Computed values

CaMg5InGa (No. 15)
functional: HISS
density of states within about 0.4 eV of the Fermi level: 0.268 states/eV per atom

Mg2WRh3 (No. 123), Pb-on-Mg substitution, 1-in-8 replacement
functional: r2SCAN
density of states within about 0.4 eV of the Fermi level: 0.539 states/eV per atom

Mg6Ag5Sn (No. 12)
functional: PBEsol
density of states within about 0.4 eV of the Fermi level: 0.286 states/eV per atom

corundum-type titanium(III) oxide (No. 167), In-on-Ti substitution, 1-in-16 replacement
functional: HSE06
remark: doubtful: a missing or small moment may come from starting with too little spin, or none
density of states within about 0.4 eV of the Fermi level: 0.101 states/eV per atom

ordered CSi0.5Ge2.5 (No. 6)
functional: WC
density of states within about 0.4 eV of the Fermi level: 0.073 states/eV per atom

HfRuPdGa (No. 119), Zr-on-Hf substitution, 1-in-8 replacement
functional: PBEsol
density of states within about 0.4 eV of the Fermi level: 0.313 states/eV per atom

Y2Ir3Zn (No. 166), Mn-on-Ir substitution, 1-in-12 replacement
functional: optB88-vdW
density of states within about 0.4 eV of the Fermi level: 0.709 states/eV per atom
spin polarisation near the Fermi level: -5.29 %
net spin moment of the cell: 3.223 μB
largest spin moment on one atom: 3.002 μB

tetragonal diplatinum silicide, Pb-on-Si substitution, 1-in-8 replacement
functional: r2SCAN+SOC
density of states within about 0.4 eV of the Fermi level: 0.269 states/eV per atom

MgAgAs-type ErNiSb
functional: HISS
density of states within about 0.4 eV of the Fermi level: 0.027 states/eV per atom
spin polarisation near the Fermi level: 6.98 %
largest spin moment on one atom: 3.014 μB

ordered Zr0.4Ti0.6C (No. 166)
functional: PBEsol
density of states within about 0.4 eV of the Fermi level: 0.168 states/eV per atom

Ti2Al (No. 189), neutral Ti vacancy (next to 6 Al and 6 Ti), 36 atoms/cell
functional: HSE06
density of states within about 0.4 eV of the Fermi level: 0.545 states/eV per atom

ordered TaW0.5Mo0.5N2 (No. 10), neutral Mo vacancy, 32 atoms/cell
functional: HISS
density of states within about 0.4 eV of the Fermi level: 0.243 states/eV per atom

LaMnRuP2 (No. 119), neutral La vacancy, 25 atoms/cell
functional: r2SCAN
density of states within about 0.4 eV of the Fermi level: 0.715 states/eV per atom

YZn6Ga2 (No. 123)
functional: PBEsol
density of states within about 0.4 eV of the Fermi level: 0.251 states/eV per atom

SrIn4Ga3 (No. 123), neutral H interstitial defect, 32 atoms/cell
functional: PBEsol
density of states within about 0.4 eV of the Fermi level: 0.344 states/eV per atom

PdIn (P6/mmm), neutral He interstitial, 36-atom cell
functional: SOGGA
density of states within about 0.4 eV of the Fermi level: 0.393 states/eV per atom

ZrCrGe (No. 157), neutral Zr vacancy, 27 atoms/cell
functional: r2SCAN
density of states within about 0.4 eV of the Fermi level: 0.591 states/eV per atom
spin polarisation near the Fermi level: -18.57 %
net spin moment of the cell: 22.09 μB
largest spin moment on one atom: 3.073 μB

Ta3WS7Se (No. 8)
functional: HSE12s+SOC
density of states within about 0.4 eV of the Fermi level: 0.406 states/eV per atom

La2Ir4CoAs3 (No. 115), neutral Ir vacancy (site 1 of 3), 30 atoms/cell
functional: r2SCAN+rVV10
density of states within about 0.4 eV of the Fermi level: 0.445 states/eV per atom
spin polarisation near the Fermi level: -13.95 %
net spin moment of the cell: 7.631 μB
largest spin moment on one atom: 2.161 μB

ZrTiCSe (P-6m2)
functional: r2SCAN
density of states within about 0.4 eV of the Fermi level: 0.283 states/eV per atom

Mn2GeS4 (No. 141), N-on-S substitution, 1-in-16 replacement
functional: PBEsol
density of states within about 0.4 eV of the Fermi level: 0.656 states/eV per atom
spin polarisation near the Fermi level: -41.01 %
net spin moment of the cell: 15.72 μB
largest spin moment on one atom: 2.096 μB

Pd9NiSn2 (No. 123)
functional: WC
remark: not the ground state; doubtful
density of states within about 0.4 eV of the Fermi level: 1.044 states/eV per atom

Ba2Au3InGa4 (No. 115), neutral Ga-on-Au antisite (4-fold site), 30 atoms/cell
functional: PBEsol
density of states within about 0.4 eV of the Fermi level: 0.475 states/eV per atom

Mg3RhPd2Ga3 (No. 189)
functional: AM05
density of states within about 0.4 eV of the Fermi level: 0.416 states/eV per atom

TiPd6Bi (P4/mmm)
functional: WC
density of states within about 0.4 eV of the Fermi level: 0.542 states/eV per atom

La2Au3Zn6 (P31m), neutral La-on-Zn antisite (8-fold site), 33-atom cell
functional: BEEF-vdW
density of states within about 0.4 eV of the Fermi level: 0.592 states/eV per atom

Zr2TiSi2 (No. 127), vanadium-on-Ti substitution, 1-in-6 replacement
functional: PBEsol
density of states within about 0.4 eV of the Fermi level: 0.818 states/eV per atom

HfTi2MoN4 (P-3m1), neutral Hf-on-Ti antisite, 32-atom cell
functional: PBEsol
density of states within about 0.4 eV of the Fermi level: 0.476 states/eV per atom

CoPdAu2In (No. 156), neutral Co-on-Au antisite (8-fold site), 30 atoms/cell
functional: PBEsol
density of states within about 0.4 eV of the Fermi level: 1.028 states/eV per atom
spin polarisation near the Fermi level: -6.91 %
net spin moment of the cell: 1.395 μB
largest spin moment on one atom: 1.896 μB

Ti2InN (P63/mmc), Sn substituting for In, 1 in 8
functional: LDA
density of states within about 0.4 eV of the Fermi level: 0.540 states/eV per atom

Hf3Ta2S2Se8 (No. 1), I-on-Se substitution (site 1 of 8), 1-in-16 replacement
functional: rVV10
density of states within about 0.4 eV of the Fermi level: 0.284 states/eV per atom

TiGaAl (I41/amd)
functional: MGGAC
density of states within about 0.4 eV of the Fermi level: 0.394 states/eV per atom